We ran DFT-HSE06 on H at an interstitial site in amorphous In-Al-Zn oxide (In:Al:Zn = 3:1:2 at. ratio) (6-site average, local environment 1 In + 1 Zn) (remark: a learned potential made the glass; probably too shallow; leaves out levels buried in the valence band) and found that its filled Kohn-Sham level of H relative to the conduction band minimum, charge -1 is -1.95 eV.
When interstitial H in amorphous In-Sb oxide (In:Sb = 5:1) (mean over sites) is calculated with DFT-HSE06 (remark: a learned potential made the glass; probably too shallow; leaves out levels buried in the valence band, so may be too shallow), the filled Kohn-Sham level of H relative to the conduction band minimum, charge -1 is -1.66 eV.
We ran DFT-HSE06 on interstitial H in amorphous In-La oxide (In:La = 5:1) (mean over sites) (remark: a learned potential made the glass; probably too shallow; leaves out levels buried in the valence band, so may be too shallow) and found that its filled Kohn-Sham level of H relative to the conduction band minimum, charge -1 is -1.99 eV.
When H at an interstitial site in amorphous In-Ga-Sn oxide (In:Ga:Sn = 1:1:1 at. ratio) (site mean) is calculated with DFT-HSE06 (remark: a learned potential made the glass; probably too shallow; leaves out levels buried in the valence band, so may be too shallow), the filled Kohn-Sham level of H relative to the conduction band minimum, charge -1 is -1.85 eV.
We ran DFT-HSE06 on H at an interstitial site in amorphous In-Zn oxide (In:Zn = 1:5 at. ratio) (average over 8 sites with 2 Zn around the site) (remark: a learned potential made the glass; probably too shallow; leaves out levels buried in the valence band) and found that its filled Kohn-Sham level of H relative to the conduction band minimum, charge -1 is -1.64 eV.